Q: What does hybrid DFT (HSE06) give for Na substituting for Ca (next to 4 Ca and 12 Pt) in Ca3Pt8In (Cm) (1 in 9)?
A: The substitution energy is 1.45 eV.

Task: estimate the DFT-LDA result for substitutional Sb on the Te site (Sb$_\text{Te}$) in HfSTe (P$\bar{3}$m1, trigonal) (1-in-8 replacement) (remark: doubtful: it includes the strain energy of another functional's geometry).
Answer: substitution energy 1.30 eV

Q: What does r2SCAN+D3(BJ) give for substitutional vanadium on the Ag site in alpha′-Ag$_3$In (1-in-24 replacement) (remark: doubtful)?
A: The substitution energy is 0.81 eV.

Task: estimate the DFT (r2SCAN) result for substitutional Al on the Ge site (Al$_\text{Ge}$) in Ag$_2$FeGeSe$_4$ (Pm, monoclinic) (1-in-4 replacement).
Answer: substitution energy -1.58 eV